BaAl2HfO6 [P4/mmm]; HSE06@PBE; calculated band gap 3.85 eV
IrCuHgGa [I-4m2]; LDA; calculated band gap 0.00 eV
niccolite (nickel arsenide); LDA; calculated band gap 0.00 eV [experiment: band gap = 0 eV (niccolite, metallic, no gap)]
Nb3Mo3GaGe [R3]; HISS; calculated band gap 0.00 eV
MnCu5Al [P4/mmm], fixed MnAu5Al cell; HSE; calculated band gap 0.00 eV
TlLi2BiCl6 [R-3], 2 GPa; SCAN0; calculated band gap 4.90 eV
C7H4BrNO [P2_1], 2 GPa; evGW0@r2SCAN; calculated band gap 5.05 eV
C9Fe3O9Te2 [P-1], 1 GPa; B1WC; calculated band gap 2.69 eV
C4N5Te3 [P-1]; MN12-SX; calculated band gap 0.00 eV
TiW3 [Immm]; MS0; calculated band gap 0.00 eV
ZrCo3B2 [P6/mmm]; r²SCAN; calculated band gap 0.00 eV
Mn3Fe3Pt2Ni2 [P4mm], 3 GPa; HSE03; calculated band gap 0.00 eV
PdNiGe2 [P4mm], on the lattice of PdNiSi2; HSE; calculated band gap 0.00 eV
Ba2Cu2BiAs [P-6m2]; GGA-PBEsol; calculated band gap 0.00 eV
Ga2Al2NAs3 [P3m1]; vdW-DF3-opt1; calculated band gap 0.00 eV
CuLi2IrH6 [P-3m1]; DSH; calculated band gap 3.81 eV